At the PBEsol (partly with r2SCAN force constants) + T-matrix and Boltzmann transport level, Mg incorporated on the Be sublattice (MgBe) in α-BeO (direction-averaged, at a neutral defect density of 1e20 cm^-3) (remark: the same calculation in r2SCAN missed its lab check) shows a κ<sub>lat</sub> at 300 K with the defects modeled as pure mass disorder of 259 W/(m K) and a κ<sub>L</sub> (300 K, defect IFC perturbation only) of 238 W/(m K).